Computed values

crystal, functional, remark, result
RhTe(101̄0) [P6₃/mmc]/HoHg(100) [Pm3̄m] interface, r2SCAN+rVV10, -, work of separation 2.96 J/m²; shortest distance across 2.80 Å; contact potential 1.42 eV
SrSb₂O₆(101̄2) [P3̄1m]/SrTiO₃(100) [Pm3̄m] interface, r2SCAN+rVV10, -, work of separation 1.54 J/m²; shortest distance across 1.93 Å; interface dipole 0.363 eV
P2/c GdTaO4(001) on Pmc21 AlGaN2(100) [wurtzite (11-20)], r2SCAN+rVV10, -, work of separation 3.16 J/m²; shortest distance across 1.78 Å; interface dipole 0.594 eV
"YSi₂(101) [I4₁/amd]/BaMg₂P₂(0001) [P3̄m1] interface, coincidence cell 3", r2SCAN+rVV10, this method failed a lab check: work of separation, work of separation 1.15 J/m²
PbSe(110) [Fm3̄m]/CuInS₂(110) [I4̄2d] interface, r2SCAN+rVV10, -, work of separation 0.625 J/m²; shortest distance across 2.61 Å; interface dipole -0.949 eV
LaInO₃(110) [Pnma]/FeP₂(001) [Pnnm] interface, r2SCAN+rVV10, -, work of separation 2.04 J/m²; shortest distance across 1.65 Å; interface dipole -0.983 eV
Ag(111) [Fm3̄m]/NaH(100) [Fm3̄m] interface, r2SCAN+rVV10, this method failed a lab check: work of separation, work of separation 0.542 J/m²
Mo₅Ge₃(101) [I4/mcm]/WC(112̄0) [P6̄m2] interface, r2SCAN+rVV10, -, work of separation 5.04 J/m²; shortest distance across 1.96 Å; contact potential -0.376 eV
TiC(100) [Fm3̄m]/SiSe₂(010) [Ibam] interface, r2SCAN+rVV10, this method failed a lab check: work of separation, work of separation 0.372 J/m²
Pb(111)/TaN(101̄0) (tungsten carbide structure) interface, r2SCAN+rVV10, -, work of separation 0.910 J/m²; work of adhesion (at most twice the metal's surface energy) 0.912 J/m²; contact angle 16.4 degrees; spacing 2.58 Å
Au(111) [Fm3̄m]/Bi₃Se₄(0001) [R3̄m] interface, r2SCAN+rVV10, -, work of separation 0.674 J/m²; shortest distance across 2.72 Å; contact potential 0.476 eV
RbF(100) [Fm3̄m]/CdSe(100) [F4̄3m] interface, r2SCAN+rVV10, -, work of separation 0.380 J/m²; shortest distance across 2.29 Å; interface dipole -1.96 eV
"TiAl(101) [P4/mmm]/RuB₂(001) [Pmmn] interface, coincidence cell 3", r2SCAN+rVV10, -, work of separation 4.73 J/m²; shortest distance across 2.36 Å; contact potential 0.821 eV
Tb₂O₂Te(103) [I4/mmm]/BaSnO₃(110) [Pm3̄m] interface, r2SCAN+rVV10, -, work of separation 1.20 J/m²; shortest distance across 2.16 Å; interface dipole -0.571 eV
Tl(0001)/YPO₄(100) (zircon type) interface, r2SCAN+rVV10, this method failed a lab check: a work of adhesion's change between two substrates, work of separation 0.490 J/m²; work of adhesion (at most twice the metal's surface energy) 0.487 J/m²; contact angle 87.8 degrees
YPt₂(110) [Fd3̄m]/AlSb(110) [F4̄3m] interface, r2SCAN+rVV10, this method failed a lab check: work of separation, work of separation 2.19 J/m²
ScAl₃(100) [Pm3̄m]/TiO₂(100) [P4₂/mnm] interface, r2SCAN+rVV10, this method failed a lab check: work of separation, work of separation 1.38 J/m²
Re(0001)/N-terminated Ta₂N(1̄21̄1) (ε-Fe2N type) interface, r2SCAN+rVV10, -, work of separation 4.17 J/m²; work of adhesion (at most twice the metal's surface energy) 4.17 J/m²; contact angle 72.6 degrees; spacing 1.36 Å
AlP(110) [F4̄3m]/Rb₂S(110) [Fm3̄m] interface, r2SCAN+rVV10, -, work of separation 0.860 J/m²; shortest distance across 2.26 Å; interface dipole 3.14 eV
"Pt(111) [Fm3̄m]/AgYTe₂(001) [P4̄2₁m] interface, coincidence cell 2", r2SCAN+rVV10, this method failed a lab check: work of separation, work of separation 1.86 J/m²
MoSe₂(0001) [P6₃/mmc]/SnO₂(101) [P4₂/mnm] interface, r2SCAN+rVV10, -, work of separation 0.476 J/m²; shortest distance across 2.96 Å; interface dipole -0.684 eV
AlP(110) [F4̄3m]/PbPo(110) [Fm3̄m] interface, r2SCAN+rVV10, -, work of separation 0.580 J/m²; shortest distance across 2.78 Å; interface dipole 0.826 eV
"MgTiO₃(0001) [R3̄]/CdSe(0001)B [P6₃mc] interface, coincidence cell 2", r2SCAN+rVV10, -, work of separation 1.01 J/m²; shortest distance across 2.28 Å; interface dipole -0.273 eV
LaNi₂(110) [Fd3̄m]/TiSi(110) [Pnma] interface, r2SCAN+rVV10, -, work of separation 3.49 J/m²; shortest distance across 2.30 Å; contact potential -1.43 eV